Simulation summary

| formula | symmetry | method | avg. Bader charge (Mg) [e] | avg. Bader charge (Cu) [e] | avg. Bader charge (Zn) [e] |
|---|---|---|---|---|---|
| Mg2CuZn2 | Pmmn | DFT (r2SCAN) | 1.49 | -0.94 | -1.02 |